Simulation summary

DFT (r2SCAN) predicts that W₃Re in Immm (-1.6% uniaxial strain along [010]) has a longest distance from W to its first shell of neighbours of 2.764 Å and a mean transverse strain of 0.487 %. PET-OMat-S (machine-learned potential) gives Sc₅VN₆ in P3̄m1 (remark: without LO-TO splitting) a highest zone-center phonon of 634 cm-1.